ωB97M-V/SMD//B3LYP-D4 run on first-formed intermediate in the aqueous reaction of H3PO4 with the AlP model cluster Al(OH)2(H2O)-PH2 that cleaves the aluminum–phosphorus bond, 3 further explicit waters, etchant at 1 mol/L, a path on which the metal first binds the new group; at this point: with the bond whole and a new group other than water on the metal finished: Wiberg bond index of the Al–P bond to the leaving group = 0.82, IAO-derived charge of the aluminum center = 1.30 e, q_IAO(leaving P) = -0.36 e